Calculated properties

We ran DFT-r2SCAN on a sheet of Ga4Se3Te3 and found that its calculated energy band gap is 0.75 eV. We ran DFT-HSE06 on AlBN₂ (Pmma) and found that its calculated energy band gap is 3.58 eV. We ran GW (G0W0@PBE) on 4H-zinc sulfide (P6₃mc) and found that its calculated energy band gap is 3.38 eV. In experiments on it, the band gap is 3.85 eV (4H). We ran DFT-PBEsol on an isolated sheet of CdSeMoO₆ (both in-plane lattice constants changed by -1.5%) and found that its calculated energy band gap is 3.40 eV.